Task: estimate the DFT-r2SCAN result for LiMgSc$_{8}$Cd$_{2}$Zn$_{4}$ [No. 10].
Answer: density 4.514 g/cm³, mean distance to the nearest neighbour 2.913 Å, lattice constant a 8.405 Å, lattice constant b 4.832 Å, lattice constant c 8.443 Å and β of the conventional cell 109.8 °

Task: estimate the DFT-r2SCAN result for Ag$_{3}$HfF$_{7}$ [No. 160].
Answer: density 6.883 g/cm³, mean distance to the nearest neighbour 2.133 Å, lattice constant a 7.330 Å, lattice constant c 9.879 Å and mean distance from the Hf site to its 7 nearest neighbours 2.047 Å

Q: What does DFT-HSE06 give for Al2SSeTe [Cm, monoclinic]?
A: The density is 3.626 g/cm³, the mean distance to the nearest neighbour is 2.364 Å, the lattice constant a is 12.81 Å, the lattice constant b is 3.918 Å, the lattice constant c is 5.832 Å and the β of the conventional cell is 113.7 °.

Q: What does DFT-HSE06 give for SrLaAsSe [No. 5]?
A: The density is 5.205 g/cm³, the mean distance to the nearest neighbour is 3.065 Å, the lattice constant a is 15.28 Å, the lattice constant b is 8.813 Å, the lattice constant c is 8.822 Å and the β of the conventional cell is 125.2 °.

Task: estimate the DFT-HSE06 result for Pb4SSeTe2 [Imm2].
Answer: density 7.842 g/cm³, mean distance to the nearest neighbour 3.007 Å, lattice constant a 6.322 Å, lattice constant b 6.331 Å and lattice constant c 25.29 Å

Q: What does DFT-PBEsol give for Fe$_{2}$Ni$_{9}$Sn [No. 123]?
A: The density is 9.353 g/cm³, the mean distance to the nearest neighbour is 2.460 Å, the lattice constant a is 3.567 Å, the lattice constant c is 10.58 Å and the mean distance from the Sn site to its 12 nearest neighbours is 2.590 Å.

Task: estimate the DFT-HSE06 result for YLuC$_{3}$N$_{6}$ [No. 146].
Answer: density 3.670 g/cm³, mean distance to the nearest neighbour 1.418 Å, lattice constant a 6.344 Å, lattice constant c 14.95 Å and mean distance from the Y site to its 6 nearest neighbours 2.359 Å

Task: estimate the r2SCAN+D3(BJ) result for AgSb$_{2}$Br$_{12}$ [No. 2] (remark: doubtful: two programs disagree under rVV10).
Answer: density 4.730 g/cm³